Co2Be9B (R3m); r²SCAN; formation energy from the elements -0.20 eV per atom
In2SnTa2O6 (R-3); r2SCAN+rVV10; formation energy from the elements -2.13 eV per atom
NdCr19O48 (P1); r2SCAN+U; formation energy from the elements -1.90 eV per atom
Cs2Au5In8 (R-3m); r²SCAN; formation energy from the elements -0.29 eV per atom
WGeSi (P4/nmm); GGA-PBEsol; formation energy from the elements -0.25 eV per atom
BeI2 (I4_1/acd); HSE06+D3; formation energy from the elements -0.62 eV per atom [expt.: BeI2 (phase not stated): formation enthalpy -192.5 kJ/mol (298.15 K)]
AgGe2P3 (Cmc21); HSE06+D3; formation energy from the elements 0.11 eV per atom
GaSn2Bi (I-42d); r2SCAN+rVV10; formation energy from the elements 0.05 eV per atom